DFT results

| formula | system | functional | remark | shortest vacancy–Ru distance after geometry optimization [Å] | shortest vacancy–O distance after geometry optimization [Å] | shortest vacancy–Hf distance after geometry optimization [Å] | distance of the migrated O to its nearest Ru in the relaxed structure [Å] | distance of the migrated O to its nearest Al in the relaxed structure [Å] |
|---|---|---|---|---|---|---|---|---|
| short-circuited RuAl(110)/HfO₂(001)/RuAl(110) capacitor with a ferroelectric Pca2_1 film | 8 cation planes thick, CsCl-type RuAl strained to fit the film, abrupt single-domain model, polarization counted from cubic fluorite, polarized from bottom to top, with one O moved from the film's outermost layer into the electrode at the top interface, one per 79 Å², neutral cell | r2SCAN+rVV10 | not checked against measurements | 2.38 | 1.90 | 1.62 | 2.06 | 1.85 |